crystal  symmetry  system  functional  remark  result
ruthenium aluminide (RuAl)  R-3m  Ga dopant on an Al site, 1-in-16 doping, with -1.5% equibiaxial strain parallel to (111)  DFT (PBEsol)  -  density of states within about 0.4 eV of the Fermi energy 0.712 states/eV per atom
GaScP2  P4/mmm  -  DFT (PBE)  doubtful: the average over energy may be far from the value at the Fermi level itself, and can even change the other way  density of states within about 0.4 eV of the Fermi energy 0.353 states/eV per atom
Sn2Ge3  Cm  In dopant on a Ge site (site 6 of 6), 1/18 substitution  DFT (PBEsol)  -  density of states within about 0.4 eV of the Fermi energy 0.136 states/eV per atom
TiW2TaSi4  Pmm2  Zn dopant on a Si site (next to 6 Si, 2 Ta, 1 Ti and 3 W), 25% Zn doping  WC  -  density of states within about 0.4 eV of the Fermi energy 0.600 states/eV per atom
YNi5  P6/mmm  -  revPBE  -  density of states within about 0.4 eV of the Fermi energy 1.076 states/eV per atom; electron spin polarization in an energy window around EF -27.26 %; highest spin moment of any atom 0.347 μB
Cu2Al3  P-3m1  ε_biaxial = +1.6%, strain plane (0001)  DFT (PBE)  -  density of states within about 0.4 eV of the Fermi energy 0.295 states/eV per atom
TiPtS2Se2  P-3m1  -  rev-vdW-DF2  -  density of states within about 0.4 eV of the Fermi energy 0.407 states/eV per atom
Zr2AlC MAX phase  P63/mmc  -  vdW-DF-cx  -  density of states within about 0.4 eV of the Fermi energy 0.426 states/eV per atom
Heusler TiFe2Sn  Fm-3m  -  DFT (PBE)  -  density of states within about 0.4 eV of the Fermi energy 0.371 states/eV per atom
GaAlCO  P3m1  Si dopant on an Al site, 1/9 substitution  AM05  -  density of states within about 0.4 eV of the Fermi energy 0.086 states/eV per atom
TaWS2Se2  P-6m2  -  DFT (PBE)  doubtful: the average over energy may be far from the value at the Fermi level itself, and can even change the other way  density of states within about 0.4 eV of the Fermi energy 0.354 states/eV per atom
HfRuP  P31m  neutral O interstitial defect, 27 atoms per supercell  DFT (PBEsol)  -  density of states within about 0.4 eV of the Fermi energy 0.444 states/eV per atom
Ga5N2P2As  R3m  -  DFT (PBE)  -  density of states within about 0.4 eV of the Fermi energy 0.064 states/eV per atom
CoCuSn2  P-3m1  -  DFT (PBEsol)  -  density of states within about 0.4 eV of the Fermi energy 0.622 states/eV per atom
BaPtP  P213  Se dopant on a P site, 1/16 substitution  PBE+rVV10L  -  density of states within about 0.4 eV of the Fermi energy 0.392 states/eV per atom
rock-salt tin arsenide  Fm-3m  -  DFT (PBE)  doubtful  density of states within about 0.4 eV of the Fermi energy 0.352 states/eV per atom
PtNiAl3  Cm  ε_biaxial = -0.5%, strain plane (11-20)  DFT (PBEsol)  -  density of states within about 0.4 eV of the Fermi energy 0.238 states/eV per atom
TiSi  Cmmm  Zr substituting for Ti, under +1.2% of biaxial strain in the (100) plane, 1 in 16  DFT (PBEsol)  -  density of states within about 0.4 eV of the Fermi energy 0.593 states/eV per atom
SnPbFeTaO6  F-43m  -  DFT (PBEsol)  not the ground state  density of states within about 0.4 eV of the Fermi energy 0.178 states/eV per atom; electron spin polarization in an energy window around EF -6.03 %; highest spin moment of any atom 3.961 μB
1T-TiSe2  P-3m1  In substituting for Ti, 1 in 9  optB88-vdW  -  density of states within about 0.4 eV of the Fermi energy 0.330 states/eV per atom
Ag2CuSn  Pmm2  Au dopant on an Ag site (site 1 of 3), 6.25% Au doping  DFT (PBE)  -  density of states within about 0.4 eV of the Fermi energy 0.281 states/eV per atom
TiMoN2  P-3m1  -  DFT (PBEsol)  -  density of states within about 0.4 eV of the Fermi energy 0.330 states/eV per atom
fcc lanthanum  -  Cd on a lattice site, 1/27 substitution  r2SCAN+SOC  -  density of states within about 0.4 eV of the Fermi energy 1.562 states/eV per atom
Cu4Zn  I4/m  -  DFT (PBE)  -  density of states within about 0.4 eV of the Fermi energy 0.294 states/eV per atom